DFT results

| crystal | case | functional | remark | Bader charge of C (ground state) [e] | Bader charge of C (with the core hole, counting its charge) [e] | adsorbate's gain of Bader electrons with the core hole (which overstates the charge transfer) | range of the initial-state C 1s shifts over the like atoms (highest less lowest) [eV] |
|---|---|---|---|---|---|---|---|
| a-SiO$_2$ (4.1 OH/nm²) | C atom (in C16H41HfN4; bonded to 2 H, N and C; C-N 1.49 Å, C-C 1.51 Å; one of 3 alike) of reacted Hf(NEt2)4 (turned into C16H41HfN4 (with H from the slab, on O)), coverage 0.34 per nm² | r2SCAN on r2SCAN+rVV10 geometries | one small patch, and a learned potential made the glass; the surface is metastable, as it has a lower form; other products may be lower | 0.32 | -0.78 | 0.05 | 0.35 |